DFT results

Crystal	Theory	Energy from the start [eV]
Si: the Si(001) surface with 3 Al and 1 O added, structure faf5ab	PBEsol	-0.14
HfO2: polar orthorhombic HfO2 with 2 La and 2 H added, and 2 Hf and 1 O removed, in charge state −2, structure ecee6f	PBEsol	-0.26